First-principles data

Task: estimate the r2SCAN result for Ni2TiAl (space group Fm-3m).
Answer: bulk modulus K 181 GPa

Task: estimate the HSE06, on the structure from r²SCAN+U+rVV10 result for FeVMoO7 (iron vanadium molybdenum oxide) (space group P-1, triclinic).
Answer: high-frequency dielectric constant ε∞ 4.07

Q: What does Boltzmann equation in the hybrid HSE06, with P's mass set to 74.9 give for Be2Si2As3P (space group C2, monoclinic) (temperature: 300, mass of: P, mass: 74.9)?
A: The ⟨κl⟩ (300 K, BTE, HSE06, one element assigned a different mass) is 143.11 W/mK, the κL along the highest-κL direction with one element's mass modified (BTE, HSE06, 300 K) is 153.42 W/mK, the lattice thermal conductivity along the least conductive direction at room temperature (BTE, HSE06, atomic mass of one element changed) is 137.82 W/mK, the lattice thermal conductivity anisotropy ratio κ_max/κ_min at room temperature (BTE, HSE06, one element's mass changed) is 1.11, the average isotopically pure lattice thermal conductivity at room temperature (BTE, HSE06, atomic mass of one element changed) is 144.68 W/mK and the average phonon linewidth-to-frequency ratio at room temperature from the HSE06 Boltzmann transport equation with the mass of one element altered is 0.18 %.

Task: estimate the r²SCAN, of the electrons alone, at long wavelengths result for ordered Mg0.25Zn0.75O (space group Cm, monoclinic).
Answer: n_max − n_min 0.017 and RI 1.953

Task: estimate the r2SCAN result for Ho2MgGe2 (space group P4/mbm).
Answer: volume per atom 21.8 A^3/atom

Task: estimate the r2SCAN result for BaRhSn4 (space group Cmcm).
Answer: volume per atom 26.1 A^3/atom

Task: estimate the r2SCAN result for a (3 2 1)-oriented surface of Ta-Be compound Ta2Be (space group I4/mcm, tetragonal).
Answer: E_surf 3.09 J/m²

Q: What does r²SCAN0, of the electrons alone, at long wavelengths give for Na2O2 (sodium oxide) (space group P-62m, hexagonal)?
A: The n_max − n_min is 0.168 and the RI is 1.493.